Calculated properties

zircon-type ScAsO4 (I41/amd), neutral H interstitial, 36-atom cell | r2SCAN meta-GGA | largest displacement magnitude among host-lattice atoms: 0.555 Å
TiAl3 (P63/mmc), neutral He interstitial, 48-atom cell | r2SCAN meta-GGA | largest displacement magnitude among host-lattice atoms: 0.652 Å
Pt9CuIn2 (P4/mmm), neutral C interstitial, 24-atom cell | r2SCAN meta-GGA | largest displacement magnitude among host-lattice atoms: 0.130 Å
Mo3VS6Se2 (P-6m2), neutral interstitial hydrogen (H_i), 36-atom supercell | r2SCAN+rVV10 | largest displacement magnitude among host-lattice atoms: 0.053 Å
TaPtTe5 (P21/m), neutral Ta interstitial, 28-atom cell | r2SCAN+D3(BJ) | largest displacement magnitude among host-lattice atoms: 1.938 Å
Y2ZrPd9 (P4/mmm), neutral interstitial hydrogen (H_i), 24-atom supercell | r2SCAN meta-GGA | largest displacement magnitude among host-lattice atoms: 0.042 Å
Y10Ga3Bi3 (P-62m), neutral interstitial argon (Ar_i), 32-atom supercell | r2SCAN meta-GGA | largest displacement magnitude among host-lattice atoms: 0.338 Å
ordered SnS0.2Te0.8 (C2/m), neutral interstitial oxygen (O_i), 30-atom supercell | r2SCAN meta-GGA | largest displacement magnitude among host-lattice atoms: 0.608 Å
Sc3PdGa5 (P31m), neutral interstitial gallium (Ga_i), 27-atom supercell | r2SCAN meta-GGA | largest displacement magnitude among host-lattice atoms: 1.347 Å
Mo2SnSe6 (Cm), neutral Mo interstitial, 27-atom cell | r2SCAN+rVV10 | largest displacement magnitude among host-lattice atoms: 0.779 Å
Zr3GaO (Cmcm), neutral gallium antisite on the zirconium site (Ga_Zr) (15-fold site), 30-atom supercell | r2SCAN meta-GGA | largest displacement magnitude among host-lattice atoms: 0.285 Å
strontium stannate (SrSnO3) (C2221), neutral interstitial oxygen (O_i), 40-atom supercell | HSE06 hybrid DFT | largest displacement magnitude among host-lattice atoms: 0.755 Å